Computed values

Crystal; Space group; Functional; Remark; Net moment [μB per atom]
CrFe5Ir2N2; I4/mmm; DFT-HSE06; doubtful; 1.43